Computed values

With DFT (r2SCAN), we obtain for hexagonal Sn3Zn (P6_3/mmc) (remark: doubtful: the k-mesh, or the interpolation on it, may be too coarse) a density of states within about 0.2 eV of the Fermi level of 0.430 states/eV per atom.
With DFT (PBE), we obtain for Zr6MnTe2 (P-62m) a density of states within about 0.2 eV of the Fermi level of 0.818 states/eV per atom, a spin polarisation near the Fermi level of -13.96 % and a largest spin moment on one atom of 1.489 μB.